First-principles data

Formula  Space group  Case  Functional  Remark  Result
tetragonal Cu$_{3}$Pt  #139  -  MEAM (force field)  -  mean atomic volume 12.7 Å³/atom
monoclinic AuHgNi$_{10}$  #12  -  DFT-r2SCAN  doubtful  formation energy 0.12 eV atom⁻¹
trigonal NbTaCN  #156  oxygen atom occupying a nitrogen lattice site (O$_\text{N}$) (site 3 of 3), 1 of 12 replaced  DFT-HSE06  -  ΔE$_{sub}$ -1.13 eV
monoclinic Mo$_{2}$TiS$_{3}$Se$_{3}$  #8  bismuth atom occupying a sulfur lattice site (Bi$_\text{S}$) (next to 1 Mo and 2 Ti), 1 of 9 replaced  SevenNet-l3i5+D3(BJ) (machine-learned potential)  -  ΔE$_{sub}$ 2.18 eV
RbC3O3  C2/m  -  DFT-PBEsol  -  threshold energy for strong absorption (10 per micrometer) 1.202 eV; reflectance R at λ = 589 nm 50.94 %; refractive index at a wavelength of 589 nm 0.660; optical constant k at λ = 589 nm 1.621; refractive index at a wavelength of 193 nm 1.545; optical constant k at λ = 193 nm 0.099
Zr$_{8}$NO$_{2}$  -  (10-10) thin film, ca. 12 Å thick, in the ordered crystal's own setting, outermost O sites occupied by Se  vdW-DF  -  density of electronic states g(E) within roughly 0.2 eV on either side of the Fermi level 0.972 states/eV per atom
SrRhZn  -  (100) film, about 9 Å thick (on the ordered crystal's own axes), with Ru for the outermost Rh  rVV10  -  net magnetization 0.13 Bohr magnetons per atom
cubic CuAuLaCa  #216  neutral gold on the lanthanum site (Au$_\text{La}$), 32-atom cell, μ$_{i}$ = μ$_{i}$(pure element)  PET-OMAD-S (machine-learned potential)  -  defect formation energy 1.42 eV
orthorhombic ZnP$_{2}$O$_{4}$H$_{4}$  #51  neutral hydrogen monovacancy (V$_\text{H}$) (site 1 of 2), 44-atom cell, μ$_{i}$ = μ$_{i}$(pure element)  rVV10  -  defect formation energy 1.53 eV
rhombohedral TiZr$_{3}$Se$_{8}$  #166  vanadium atom occupying a zirconium lattice site, 1 of 6 replaced  r²SCAN+D3(BJ)  -  ΔE$_{sub}$ 2.66 eV
cubic VFr$_{2}$Br$_{6}$  #225  indium atom occupying a vanadium lattice site (In$_\text{V}$), 1 of 4 replaced  DFT-r2SCAN  doubtful: the cells may be in different spin or electronic states, so their differences needn't come from the stated change  ΔE$_{sub}$ 0.51 eV
tetragonal GeSiO$_{4}$  #113  -  DFT-r2SCAN  -  formation energy -2.37 eV atom⁻¹
tetragonal GaNb$_{4}$Ge (101) surface  #124  8.0 Å slab  optB88-vdW  -  density of electronic states g(E) within roughly 0.2 eV on either side of the Fermi level 0.880 states/eV per atom
cubic HfTi$_{3}$CN$_{3}$  #221  neutral nitrogen monovacancy (V$_\text{N}$), 32-atom cell, μ$_{i}$ = μ$_{i}$(pure element)  DFT-PBEsol  -  defect formation energy 3.05 eV
monoclinic Ag$_{2}$KCs$_{3}$Sb$_{2}$  #6  neutral potassium on the cesium site (K$_\text{Cs}$) (site 3 of 3), cell size N$_{atoms}$ = 32  DSH  -  theoretical largest spacing between adjacent energy levels near the Fermi level 1.945 eV; theoretical E$_{gap}$ (HOMO-LUMO) 1.945 eV
monoclinic sodium hexafluoroferrate  -  -  r²SCAN+rVV10  -  maximum spin magnetic moment on a single atom 4.169 Bohr magnetons
rhombohedral Al$_{6}$C$_{3}$N$_{2}$  #166  iridium atom occupying an aluminum lattice site (Ir$_\text{Al}$) (next to 1 N), 1 of 24 replaced  DFT-PBEsol  doubtful  cell spin magnetic moment 0.230 Bohr magnetons; maximum spin magnetic moment on a single atom 0.064 Bohr magnetons
triclinic Mo$_{3}$MgS$_{4}$  #2  antimony atom occupying a sulfur lattice site (Sb$_\text{S}$) (site 3 of 4), 1 of 16 replaced  DFT-PBEsol  -  ΔE$_{sub}$ 2.51 eV
orthorhombic CuAsSe$_{2}$  #33  -  DFT-r2SCAN  doubtful: the gap is so narrow that the bands may be inverted  orientationally averaged effective hole mass (harmonic average) 0.724 m_0
monoclinic Ti$_{4}$Pb$_{2}$O$_{9}$F$_{2}$  #12  neutral lead self-interstitial (Pb$_\text{i}$), 34-atom cell, μ$_{i}$ = μ$_{i}$(pure element)  DFT-HSE06  doubtful: it includes the strain energy of another functional's geometry  defect formation energy 6.06 eV
trigonal LuLiSTe  #156  -  PET-OMAD-S+D3(BJ) (machine-learned potential)  -  mean atomic volume 23.8 Å³/atom
triclinic Al$_{3}$InP$_{2}$As$_{2}$  #1  -  DFT-PBEsol  -  theoretical largest spacing between adjacent energy levels near the Fermi level 0.960 eV; theoretical E$_{gap}$ (HOMO-LUMO) 0.960 eV
tetragonal Pd$_{8}$V  #139  zinc atom occupying a palladium lattice site (Zn$_\text{Pd}$) (next to 10 Pd and 2 V), 1 of 24 replaced  DFT-r2SCAN  -  lattice parameter along the a axis 8.193 angstrom; lattice constant c 3.909 angstrom; average distance from the dopant site to its 12 nearest neighbors 2.721 angstrom; relative change in volume per atom -0.191 %
IrB  -  (11-20) film, about 14 Å thick, with Rh for the outermost Ir  HISS  -  density of electronic states g(E) within roughly 0.2 eV on either side of the Fermi level 0.273 states/eV per atom
SrYCuS3  P21/m  (010) surface, 5.8 Å film  DFT-PBEsol  -  VBM depth below vacuum 4.44 eV
orthorhombic AlGaZnSc  #47  -  DFT-r2SCAN  -  density of electronic states g(E) within roughly 0.4 eV on either side of the Fermi level 0.293 states/eV per atom
monoclinic Ga$_{2}$Cu$_{2}$SeTe$_{3}$  #8  -  DFT-HSE06  -  theoretical band-gap energy 0.59 eV
La2Pt6Zn  P-3m1  (0001) surface, 12.1 Å film  DFT-PBEsol  -  surface energy per unit area 1.03 J/m^2
SrGe2IBr5  Cm  -  r²SCAN+rVV10  -  mean atomic volume 33.1 Å³/atom
tetragonal AuZr$_{8}$ (001) surface  #139  8.4 Å slab  mBEEF  doubtful: it includes the strain energy of another functional's geometry  surface energy per unit area 1.41 J/m^2
rhombohedral GaZn$_{3}$La$_{4}$ (11-20) surface  #166  5.2 Å slab  DFT-PBEsol  -  surface energy per unit area 0.94 J/m^2
monoclinic Al$_{3}$InAs$_{3}$Sb (010) surface  #8  4.2 Å slab  HISS  -  theoretical band-gap energy 2.59 eV